First-principles data

| Formula | Space group | Theory | Result |
|---|---|---|---|
| C16H20S2Si2 | P21/c | r2SCAN+rVV10 | mean atomic volume 11 A^3/atom |
| K4AtO5 | I4 | r2SCAN shifted to the HSE06 gap | theoretical blueshift of the absorption onset from the bandgap 0.10 eV; photon energy hν at the 10 per micron onset of direct absorption 1.82 eV; direct absorption coefficient at 589 nm 0.017 per μm; ideal solar cell efficiency for a 0.5 μm thick absorber with direct absorption only 13.2 % |
| Tl3RuCl7 | Cm | r2SCAN+rVV10 | occupied Cl 3p band centre relative to the VBM -2.78 eV |
| Li3Eu2NbN4 | C2/c | r2SCAN | mean Bader atomic volume of lithium 3.2 Å^3; mean Bader atomic volume of europium 19.7 Å^3; mean Bader atomic volume of niobium 12.0 Å^3; mean Bader atomic volume of nitrogen 19.2 Å^3 |